r2SCAN run on arsenopyrite-type RuSbS finished: net magnetic moment = 0.00 μB per atom
HSE06+D3 run on rhombohedral CaIn2P2 [R-3m] finished: net magnetic moment = 0.00 μB per atom
r2SCAN run on orthorhombic CsNi2B2 [Cmcm] finished: net magnetic moment = 0.00 μB per atom
r2SCAN+U+rVV10 run on cubic NiVTcO7 [P2_13] finished: net magnetic moment = 0.00 μB per atom
r2SCAN+rVV10 run on monoclinic NaCaSn3GeAs4 [Pm] finished: net magnetic moment = 0.00 μB per atom
r2SCAN+rVV10 run on rhombohedral SrPbTe2 [R-3m] finished: net magnetic moment = 0.00 μB per atom
PBEsol run on Sc5Zr2WN8 [C2/m] finished: net magnetic moment = 0.00 μB per atom
PBEsol run on orthorhombic Pr2PdSnO7 [Imma] (remark: 4f moments left out) finished: net magnetic moment = 0.00 μB per atom